rev-vdW-DF2 gives CH₃CO* → CH₃* + CO* on Rh(100) a r‡(C–C), breaking bond of 1.98 angstrom, an imaginary frequency of the transition state (magnitude, rigid slab) of 411 cm^-1, a q_ads(TS), net Bader charge of -0.47 e and a ZPE(TS) − ZPE(reactant state) of -0.08 eV.